r2SCAN+rVV10 run on α-cristobalite SiO₂(101) surface with 4.9 single silanol groups per nm², band of the O-H stretch of weakly hydrogen-bonded OH bonded to Si (the lower in wavenumber of 2 such; one mode per cell) at the reacting site after the step O-Ru(C5H5)* + HCOOH → O-Ru(O2CH)* + CpH (earlier: RuCp2 binds at O-H and loses Cp as CpH), 1.6 nm² cell (remark: such values missed their lab check in r2SCAN+rVV10; the product may have lower forms; rough for a hydrogen-bonded group) finished: anharmonic wavenumber (Morse estimate) = 3496 cm-1